| crystal | case | method | remark | result |
|---|---|---|---|---|
| hydroxyl-terminated α-Al₂O₃(0001) at a bridging OH coverage of 15.3 nm⁻² | C atom (bonded to 3 H and C; one of 4 alike) of intact adsorbed Hf(OEt)4, surface coverage 0.73 nm⁻² | r2SCAN ΔSCF on r2SCAN+rVV10 geometries | not checked against measurements | core-level C 1s binding-energy shift (relative to C bonded to 3 H and C in gaseous Hf(OEt)4) -0.81 eV; initial-state part of the C 1s shift (relative to C bonded to 3 H and C in gaseous Hf(OEt)4) 0.02 eV; final-state (screening) part of the C 1s shift (relative to C bonded to 3 H and C in gaseous Hf(OEt)4) -0.83 eV |
| α-cristobalite SiO2(101) with 4.9 single silanols per nm² | C atom (in a molecule with no bond to the surface; bonded to 3 H and C) of intact adsorbed butanal, coverage 0.61 per nm² | PBEsol ΔSCF on r2SCAN+rVV10 geometries | not checked against measurements; at best metastable, as a reacted form is lower | core-level C 1s binding-energy shift (relative to C bonded to 3 H and C in gaseous butanal) -0.40 eV |